Calculated properties

zirconium sulfide (ZrS2) (No. 194); HSE06 hybrid DFT; computed direct gap Eg^dir: 2.28 eV; computed Eg^SOC: 1.65 eV [experiment: ZrS2 (P-3m1): band gap = 1.82 eV]
Br2Cl4Cs2Pa (No. 12); HSE06 hybrid DFT; computed direct gap Eg^dir: 3.34 eV
C5H4Br2S4 (P21/c); HSE06 hybrid DFT; computed direct gap Eg^dir: 3.09 eV; computed Eg^SOC: 3.06 eV
HKRb2Te (No. 123); HSE06 hybrid DFT; computed direct gap Eg^dir: 3.55 eV; computed Eg^SOC: 3.05 eV; computed direct band gap with SOC: 3.34 eV
barium calcium zinc fluoride (Ba2CaZn3F12) (No. 166); HSE06 hybrid DFT; computed direct gap Eg^dir: 6.80 eV; computed Eg^SOC: 6.80 eV
C9H13NO10 (No. 2); r2SCAN+rVV10; computed direct gap Eg^dir: 3.59 eV
sodium manganese titanium selenide (Na2MnTi2Se6) (No. 12); HSE06 hybrid DFT; computed direct gap Eg^dir: 1.02 eV
CuHO6P2 (No. 15); HSE06 hybrid DFT; computed direct gap Eg^dir: 3.95 eV; computed Eg^SOC: 3.80 eV
Ca2MgV2O8·2H2O (P-1); r2SCAN meta-GGA; computed direct gap Eg^dir: 4.25 eV
calcium niobium nitride (Ca3NbN3) (No. 63); GW (G0W0@r2SCAN); computed direct gap Eg^dir: 1.40 eV; Z(VBM): 0.72; quasiparticle weight at the conduction band minimum: 0.74; computed Eg^SOC: 1.40 eV; computed direct band gap with SOC: 1.40 eV
magnesium titanium oxide (MgTi2O5) (No. 63); r2SCAN meta-GGA; computed direct gap Eg^dir: 3.23 eV [experiment: band gap = 3.4 eV (pseudobrookite)]
lithium strontium chromium nitride (Li2SrCrN3) (No. 61); HSE06 hybrid DFT; computed direct gap Eg^dir: 2.31 eV; computed Eg^SOC: 2.31 eV
K6MnF8 (Fm-3m); r2SCAN+U; computed direct gap Eg^dir: 3.55 eV
zirconium tin telluride (ZrSnTe4) (No. 36); r2SCAN+rVV10; computed direct gap Eg^dir: 0.41 eV; computed Eg^SOC: 0.25 eV
nickel chromium oxide (Ni3Cr10O18) (No. 147); HSE06 hybrid DFT; computed direct gap Eg^dir: 3.97 eV
Na3NdHo2Se6 (C2/m); HSE06 hybrid DFT (remark: 4f levels left out); computed direct gap Eg^dir: 3.07 eV